First-principles data

With DFT (r2SCAN), we obtain for SrLiSi3 (I4mm) a cell volume per atom of 19.2 A^3/atom.

With DFT (r2SCAN), we obtain for EuCa2P2 (P-3m1) a cell volume per atom of 27.6 A^3/atom.